## RuPt6Ag3 [P3m1]
HSE06 hybrid DFT results
near-Fermi-level density of states (DOS, window half-width ≈ 0.2 eV): 0.658 states/eV per atom

## SnMg2F6 [P-62m], -0.5% uniaxial strain along [0001]
DFT (PBEsol) results
volume per atom: 14 Å³ per atom